Computed values

Compound	Space group	Functional	Spectral width of the indefinite-permittivity range [eV]	⟨ε2^inter⟩ (800–2500 nm)
Sc4Ir5Al	P4/mmm	r2SCAN meta-GGA	0.00	56
ZnCu4Ca2Ge3	P-4m2, #115	r2SCAN meta-GGA	0.00	31
Zr2InS4	P2/m, #10	r²SCAN+rVV10	0.47	1.4
In3PdBa	Cmcm, #63	r2SCAN meta-GGA	0.00	39